NbNi3 (P63/mmc) by PBEsol → average DOS within approximately ±0.2 eV of the Fermi level 0.562 states/eV per atom, polycrystalline shear modulus in the Voigt-Reuss-Hill approximation 101.8 GPa, modulus of elasticity (Hill average) 266.9 GPa, C11 407.6 GPa, C12 162.1 GPa, C13 143.0 GPa
rhombohedral CuGePTe (R3m) by HSE06 → average DOS within approximately ±0.2 eV of the Fermi level 0.209 states/eV per atom, Fermi-surface average of vF 4.428 10⁵ m/s